Mg₆Zn₂Se₅STe₂ [Fmm2, orthorhombic] by HSE06 → average nearest-neighbor distance around S (CN = 4) 2.480 angstrom
CdHg₃Se₂S₂ [Cmm2, orthorhombic] by r2SCAN → average nearest-neighbor distance around S (CN = 4) 2.579 angstrom
Li₂CdSiSe₂STe [Cm, monoclinic] by PBEsol → average nearest-neighbor distance around S (CN = 4) 2.374 angstrom
Lu₄Te₃S₂O₂ [C2, monoclinic] by r2SCAN → average nearest-neighbor distance around S (CN = 4) 2.612 angstrom, average nearest-neighbor distance around O (CN = 4) 2.493 angstrom
Ag₂Al₂SeS₃ [C2, monoclinic] by HSE06 → average nearest-neighbor distance around S (CN = 4) 2.420 angstrom, average nearest-neighbor distance around Se (CN = 4) 2.528 angstrom
MnAgIn₂Se₂S₂ [Fmm2, orthorhombic] by PBEsol → average nearest-neighbor distance around S (CN = 4) 2.491 angstrom
Cu₄Ge₂Se₅S [P1, triclinic] by r2SCAN → average nearest-neighbor distance around S (CN = 4) 2.331 angstrom
CdHg4SeS4 [P1] by r2SCAN → average nearest-neighbor distance around S (CN = 4) 2.569 angstrom